Within r2SCAN, monoclinic YFeGa (space group C2/m) is found to have an electric field gradient Vzz at Y of -3.55 ×10²¹ V/m², an Y quadrupolar asymmetry parameter ηQ of 0.03, an electric field gradient Vzz at Fe of -6.60 ×10²¹ V/m², a Fe quadrupolar asymmetry parameter ηQ of 0.76, an electric field gradient Vzz at Ga of 8.59 ×10²¹ V/m² and a Ga quadrupolar asymmetry parameter ηQ of 0.60.

Within r2SCAN, monoclinic Ti₂V₄Al₃C₃ (space group C2/c) is found to have an electric field gradient Vzz at Ti of 1.78 ×10²¹ V/m², a Ti quadrupolar asymmetry parameter ηQ of 0.39, a Ti quadrupolar coupling constant CQ (absolute value) of 10.6 MHz and a highest NQR transition frequency for Ti of 2.24 MHz.